DFT results

optB88-vdW//rev-vdW-DF2 gives CH2CCC* → CHCCC* + H* on Ru(0001) (remark: the same calculation in rev-vdW-DF2 missed its lab check) an activation barrier relative to the adsorbed reactant of 0.71 eV.